Calculated properties

crystal & space group & case & functional & remark & substitution energy [eV] \\
\hline
Cu$_{2}$SnCl$_{6}$ & R3 & I substitutional on Cl (site 2 of 2), 1 in 24 & DFT (LDA) & doubtful: it includes the strain energy of another functional's geometry & 0.65 \\
Ba$_{4}$Mg$_{2}$RhCu & P-6m2 & Au substitutional on Cu, 1 in 4 & MACE-MPA-0 (machine-learned potential) & - & -1.53 \\
1T-TiS2 & P-3m1 & Co substituting for Ti, 1 in 9 & DFT-HSE06 & doubtful: it includes the strain energy of another functional's geometry & 4.16 \\
YScPt & P31m & Zr substitutional on Y, 1 in 9 & DFT-r2SCAN & - & 0.51 \\
GaAl3N4 & P-4m2 & Cd substituting for Al (site 2 of 2), 1 in 24 & DFT-HSE06 & doubtful: it includes the strain energy of another functional's geometry & 6.64 \\
Ti$_{3}$B$_{4}$ & C2/m & S substitutional on B (9-fold site), 1 in 20 & DFT-r2SCAN & - & 0.40 \\
TiCrIr₆ & No. 187 & Ni_Ir (site 2 of 2), 1 in 18 & MACE-MPA-0 (machine-learned potential) & - & 0.32 \\
ZrIr$_{2}$In & P4/mmm & Hf substitutional on Zr, 1 in 8 & BEEF-vdW & doubtful: it includes the strain energy of another functional's geometry & -0.13 \\
HfZr2S6 & R-3 & Sn substituting for Hf, 1 in 4 & optPBE-vdW & doubtful: it includes the strain energy of another functional's geometry & 4.36 \\
LiZnBO3 & P-1 & Ga substituting for B (site 2 of 2), 1 in 8 & MACE-MPA-0 (machine-learned potential) & - & 2.62 \\
AuAg$_{3}$ & I4/mmm & In substitutional on Au, 1 in 8 & r2SCAN+SOC & doubtful: it includes the strain energy of another functional's geometry & -0.08 \\
Y$_{3}$Pd$_{2}$ & R-3 & Sc substitutional on Y (10-fold site), 1 in 18 & r2SCAN+SOC & doubtful: it includes the strain energy of another functional's geometry & 0.06 \\